Computed values

MACE-MPA-0+D3(BJ) (machine-learned potential) gives Cs substituting for Ba in BaI2O6 in C2/c (1 in 4) a substitution energy of 4.6 eV. PET-OMAD-S+D3(BJ) (machine-learned potential) gives antimony at the germanium position (site 3 of 5) in trigonal ordered Sn₀.₃₇₅Ge₀.₃₁₂₅Si₀.₃₁₂₅ in P3m1 (1 in every 15 substituted) a substitution energy of 0.4 eV. GGA-PBEsol predicts that the (100) surface plane of orthorhombic Y₂CuSe in Cmcm (7.7 Å thick) has a work function of 2.9 eV. SevenNet-0 (machine-learned potential) predicts that tetragonal Hf₂VC₃ in I4/mmm has a volume of 11 Å³ per atom. PET-MAD-S 1.6 (machine-learned potential) gives a neutral native silicon interstitial in rhombohedral Ge₁₁Si in R3 (Si-rich limit, 48-atom supercell) a formation energy of 3.7 eV. r2SCAN-L gives hexagonal NbAu₂ in P6/mmm a density of states within about 0.4 eV of the Fermi level of 0.384 states/eV per atom. r²SCAN gives lanthanum at the calcium position in rhombohedral CaTaAs₂ in R3̄m (1 in every 7 substituted) a substitution energy of -0.5 eV. GGA-PBEsol gives Hf2Mo3Ge4 in P21/c a formation energy of -0.5 eV per atom.